Formula; System; Functional; Remark; Result
an isolated pair of neutral H and F atoms; lowest electronic state found, relative to the separate atoms; scalar-relativistic CCSD(T); not checked against measurements; "E_int at R = 0.25 Å 150.3 eV; E_int at R = 0.3 Å 95.07 eV; E_int at R = 0.35 Å 60.27 eV; E_int at R = 0.4 Å 37.70 eV; E_int at R = 0.45 Å 22.79 eV; E_int at R = 0.5 Å 12.82 eV"
gas-phase reaction MoOCl4 + HCOOH → MoO(HCOO)Cl3 + HCl; -; ωB97X-D3(BJ); -; "entropy of activation at 298 K and 1 bar (singlet pathway, from separated reactants) -148.9 J/(mol K); ZPE(TS) − ΣZPE(isolated reactants) for the singlet path -7.4 kJ/mol"